Calculated properties

## CsLiNpSe₃ (space group Cmcm)
r²SCAN+rVV10 results
Np local moment: 3.05 μ_B

## Sc₂NiIrGa₄ (space group Amm2)
r2SCAN results
Sc 3d PDOS at EF (states/eV/Sc atom): 0.79
Ni 3d PDOS at EF (states/eV/Ni atom): 0.42
Ir 5d PDOS at EF (states/eV/Ir atom): 0.40
Ga 4s PDOS at EF (states/eV/Ga atom): 0.032
Ga 4p PDOS at EF (states/eV/Ga atom): 0.31

## YCuZnP₂ (space group P3m1)
r2SCAN results
occupied P 3p band center relative to the valence band maximum: -3.83 eV

## TlAg₂BiI₆ (space group R3)
r²SCAN+rVV10 results
mean Bader atomic volume of thallium: 32.5 Å3
mean Bader atomic volume of silver: 21.3 Å3
mean Bader atomic volume of bismuth: 24.9 Å3
mean Bader atomic volume of iodine: 45.4 Å3

## Ba2Pt6ZnB (space group R-3m)
r2SCAN results
real part of the relative permittivity at 633 nm: 2.5
imaginary relative permittivity (2nk) at 633 nm: 19

## InGeO₃ (space group P3̄1m)
r²SCAN shifted to the HSE06 gap results
long-wavelength limit of the optical refractive index n∞: 1.90
ion-clamped dielectric constant: 3.62
refractive index n (λ = 589 nm): 1.96
double refraction at long wavelengths: 0.056
birefringence (λ = 589 nm): 0.105
νd: 19

## ordered V₃Sn₀.₇₅Ge₀.₂₅ (space group Pmmm)
r2SCAN results
principal component of the electric field gradient at the germanium site: -3.85 ×10²¹ V/m²
asymmetry parameter of the electric field gradient at Ge: 0.47
Ge NQCC (absolute value): 18.2 MHz
highest Ge NQR frequency: 2.98 MHz

## BaSr2CdO4 (space group Cmcm)
r²SCAN with spin–orbit coupling results
spin splitting of the valence band: 0.00 meV
linear spin-splitting coefficient for holes: 0.00 eV Å
conduction-electron spin splitting: 0.00 meV
spin-splitting strength α in the conduction band: 0.00 eV Å

## K4VP2S9 (space group Pna21)
r²SCAN+rVV10 results
E_f: -1.08 eV atom⁻¹

## LiFePO₄ (space group Pnma)
r²SCAN+U shifted to the HSE06 gap results
n (E ∥ a, λ = 589 nm): 1.72
nb(589 nm): 1.72
index of refraction along c at a wavelength of 589 nm: 1.73
lab value: refractive index 1.7 (triphylite, at 589 nm, greatest principal value), refractive index 1.694 (triphylite, at 589 nm, least principal value)

## LaNi₃Zn₂ (space group P6/mmm)
r2SCAN results
reflectance at a wavelength of 450 nm: 46 %
reflectance at a wavelength of 550 nm: 55 %
reflectance at a wavelength of 633 nm: 62 %
reflectance at a wavelength of 650 nm: 63 %

## SrV(AsO₄)₂ (space group C2/m)
r²SCAN+U results
V NQCC (absolute value): 9.05 MHz
highest V NQR frequency: 1.84 MHz
principal component of the electric field gradient at the arsenic site: -7.17 ×10²¹ V/m²
asymmetry parameter of the electric field gradient at As: 0.58
As NQCC (absolute value): 54.0 MHz
highest As NQR frequency: 28.5 MHz

## Cs₂LiSrCl₅ (space group Cmc2₁)
r²SCAN+rVV10 results
principal component of the electric field gradient at the lithium site: 0.106 ×10²¹ V/m²
asymmetry parameter of the electric field gradient at Li: 0.45
Li NQCC (absolute value): 0.103 MHz
highest Li NQR frequency: 0.053 MHz
principal component of the electric field gradient at the strontium site: 4.15 ×10²¹ V/m²
asymmetry parameter of the electric field gradient at Sr: 0.64

## In₂(TeO₃)₃ (space group Pnma)
r2SCAN results
cell volume per atom: 14.6 Å³/atom

## NaY₂RuO₆ (space group P2₁/c)
r2SCAN results
occupation n_4d per Y atom: 1.1
occupied Y 4d band center relative to the valence band maximum: -3.11 eV
occupation n_4d per Ru atom: 5.5
occupied Ru 4d band center relative to the valence band maximum: -4.15 eV
occupation n_2p per O atom: 4.9
occupied O 2p band center relative to the valence band maximum: -2.58 eV

## ZrRhAu₂ (space group I4/mmm)
r2SCAN results
D(EF) with spin-orbit interaction: 0.29 per eV per atom